Calculated properties

La₃N₂Br₃ (Cmcm, orthorhombic) by r²SCAN+rVV10 → field gradient Vzz (N) -0.75 ×10²¹ V/m², field gradient's asymmetry (N) 0.83, quadrupole coupling size (N) 0.371 MHz, highest NQR line (N) 0.355 MHz
Ho₂CaS₄ (Pnma, orthorhombic) by DFT (r2SCAN) → field gradient Vzz (Ca) -0.72 ×10²¹ V/m², field gradient's asymmetry (Ca) 0.81, quadrupole coupling size (Ca) 0.710 MHz, highest NQR line (Ca) 0.142 MHz
RbPbPSe4 (P21/m) by r²SCAN+rVV10 → field gradient Vzz (Rb) 2.63 ×10²¹ V/m², field gradient's asymmetry (Rb) 0.95, quadrupole coupling size (Rb) 8.49 MHz, highest NQR line (Rb) 4.85 MHz, field gradient Vzz (Pb) 15.7 ×10²¹ V/m², field gradient's asymmetry (Pb) 0.36
zirconyl fluoride (ZrOF₂) (Pca2₁, orthorhombic) by r²SCAN+rVV10 → field gradient Vzz (Zr) -3.68 ×10²¹ V/m², field gradient's asymmetry (Zr) 0.04, quadrupole coupling size (Zr) 15.7 MHz, highest NQR line (Zr) 4.70 MHz, field gradient Vzz (O) -3.44 ×10²¹ V/m², field gradient's asymmetry (O) 0.25